Simulation summary

Calculations on CuAuAg3 (space group C2/c) with MACE-MPA-0 (machine-learned potential) (remark: doubtful: the cell and its end members may not have kept one structure) yield an alloy formation enthalpy from the Immm parent compounds Au2Ag3 and Cu2Ag3 of -1.528 meV/atom.